{"compound": "C18H15IF3NO", "space_group": "No. 1", "method": "r2SCAN+rVV10", "remark": "doubtful", "CBM effective mass [m0]": 2.28}
{"compound": "Ir2Co8NiPt", "space_group": "No. 5", "method": "r²SCAN", "remark": "doubtful: it includes the strain energy of another functional's geometry", "formation energy from the elements [eV atom⁻¹]": 0.01}
{"compound": "PtNi3", "space_group": "No. 139", "method": "EAM (force field)", "K0 [GPa]": 209}
{"compound": "TeSe3O8", "space_group": "No. 6", "system": "uniaxial strain ε = +2% along [010]", "method": "rev-vdW-DF2", "cell volume per atom [Å³/atom]": 14.6}
{"compound": "ordered VRhAs0.75P0.25", "space_group": "No. 6", "method": "r²SCAN", "DOS within ~0.4 eV of EF [states/eV per atom]": 0.558, "spin polarization near the Fermi level [%]": 30.20, "largest local spin magnetic moment μ_spin [μ_B]": 1.272}
{"compound": "Pt2GeSn", "space_group": "Fdd2", "method": "r²SCAN", "DOS within ~0.4 eV of EF [states/eV per atom]": 0.379, "ΔE relative to the Pmmn configuration [meV/atom]": 11.32}
{"compound": "CuF3", "space_group": "C2/m", "system": "+4.5% shear strain between [010] and [001]", "method": "SOGGA11-X", "theoretical energy band gap [eV]": 5.62}
{"compound": "LiGaSTe", "space_group": "No. 156", "method": "r2SCAN+D3(BJ)", "mass density [g/cm^3]": 4.415, "lattice parameter a [angstrom]": 3.506, "Li-site bond length averaged over the 4 nearest neighbours [angstrom]": 2.600}
{"compound": "cubic SrVO3", "space_group": "Pm-3m", "system": "+4.5% shear strain between [110] and [001]", "method": "revTPSS", "remark": "doubtful", "strain-induced change in total energy [meV/atom]": 8.512, "shear stress [GPa]": 5.316}
{"compound": "Cu2HgSnS4", "space_group": "No. 39", "method": "PET-OMat-S (machine-learned potential)", "cell volume per atom [Å³/atom]": 22.2}
{"compound": "RbPbCl3 (rubidium lead trichloride)", "space_group": "No. 167", "method": "r2SCAN+SOC", "cell volume per atom [Å³/atom]": 34.2}
{"compound": "MnTcF6", "space_group": "Fm-3m", "system": "spins alternating (111) planes", "method": "TASK", "remark": "doubtful: a missing or small moment may come from starting with too little spin, or none", "DOS within ~0.4 eV of EF [states/eV per atom]": 1.041}